| Formula | Space group | Case | Functional | Remark | Surface energy γ [J/m^2] |
|---|---|---|---|---|---|
| La2BeB7(101) | Pmc21, No. 26 | - | r2SCAN meta-GGA | - | 2.06 |
| RhTaO4(100) | I41md, No. 109 | - | r2SCAN meta-GGA | - | 1.24 |
| CsNbTeO6(110) | P4122, No. 91 | - | r2SCAN meta-GGA | - | 1.04 |
| Al2TeO6 | P42/mnm | (110) surface | r2SCAN meta-GGA | - | 1.58 |
| Ni11Ge2BTe3(001) | Amm2, No. 38 | - | r2SCAN meta-GGA | - | 0.18 |
| TlFe(CO3)(SeO3) | P31c | (11-24) surface | r²SCAN+U+rVV10 | - | 0.52 |
| Mg2CuZn3 | P4332 | (100) surface | r2SCAN meta-GGA | - | 1.23 |
| Fe4Co3Si(01-12) | R-3m, No. 166 | - | r2SCAN meta-GGA | - | 2.75 |
| Sr4Bi2Te | I-42d | (001) surface | r²SCAN+rVV10 | may be polar | 0.71 |
| Li2Rh3Sn(10-12) | P-3m1, No. 164 | - | r²SCAN+rVV10 | - | 1.84 |
| MgIr2Al | Fm-3m | (331) surface | r2SCAN meta-GGA | - | 2.47 |
| LiSrAl2N3(10-10) | P63/mmc, No. 194 | - | r2SCAN meta-GGA | - | 0.71 |
| Ge3Te2O12(10-1) | P21/c, No. 14 | - | r2SCAN meta-GGA | - | 1.09 |
| Ta4PtZn2(130) | Cmmm, No. 65 | - | r2SCAN meta-GGA | - | 2.51 |
| Ru2Ir2Si3P(100) | P21/c, No. 14 | - | r2SCAN meta-GGA | - | 1.52 |
| Sr2HfO4 | P42/ncm | (001) surface | r2SCAN meta-GGA | - | 0.87 |
| LiSnN(0001) | P63mc, No. 186 | - | r²SCAN+rVV10 | may be polar | 0.96 |
| Al5GeP4(120) | I-4, No. 82 | - | DFT (PBEsol) | - | 0.84 |
| RhIn2Ga(111) | P42/mnm, No. 136 | - | r²SCAN+rVV10 | - | 1.05 |
| Cu2BeSnS4(112) | I-4, No. 82 | - | r2SCAN meta-GGA | may be polar | 0.54 |
| Ca7Mn16BeAs16 | Pm | (110) surface | r2SCAN meta-GGA | - | 0.88 |
| Y3Pd4 | R-3 | (3-2-12) surface | r2SCAN meta-GGA | - | 1.26 |
| CdZn2BeTe4(101) | P-42m, No. 111 | - | r²SCAN+rVV10 | - | 0.42 |
| La4O5Te(101) | I-4, No. 82 | - | r2SCAN meta-GGA | - | 0.93 |